First-principles data

Formula; Space group; Method; Volume [Å³/atom]
trigonal CsYCdBr6; P312, No. 149; PET-OMAD-S (machine-learned potential); 39.4